First-principles data

| compound | system | method | remark | nuclear quadrupole coupling constant C_Q of ¹⁷O [MHz] | quadrupolar asymmetry |
|---|---|---|---|---|---|
| am-InGaZnO$_4$ | O atom (neighbours Ga at 1.87 Å (which has 4 O), Ga at 1.87 Å (4 O), In at 2.13 Å (4 O); 2.81 Å from the defect) at an O vacancy holding one H (charge +1; as H on metal; the missing O was bonded to 3 In and 1 Ga; nearest metals In at 2.2 Å, Ga at 2.3 Å, In at 2.3 Å, In at 2.7 Å and Ga at 3.6 Å) | LAK on r²SCAN geometries | such values missed their lab check; a learned potential made the glass | 6.51 | 0.24 |